DFT results

Q: What does transition-state theory on HSE06-D3(BJ)//r2SCAN+rVV10 (no better than guessing on published processes) give for the initial uptake of HfCl4 after the inhibitor acetic acid (100 Pa; a layer with a one-molecule gap in each cell wherever it stays) on native molybdenum oxide, modeled as amorphous MoO$_{3}$ with 4.1 OH groups per nm², compared with amorphous SiO$_{2}$ with 4.1 OH groups per nm² (under 10 Pa of precursor) (remark: r2SCAN+rVV10 missed its lab check on sticking probabilities; first steps on ideal surfaces, not a film's selectivity; one patch of a glass that a learned potential made; the slab has a lower form; this approach missed its lab check on selectivity; uptake on SiO2 may be too low; uptake on oxidised Mo is rough)?
A: The log10 of the uptake rate ratio, surface-oxidized Mo versus SiO$_{2}$, 150 °C is 0.1 and the log10 of the uptake rate ratio, surface-oxidized Mo versus SiO$_{2}$, 250 °C is 0.4.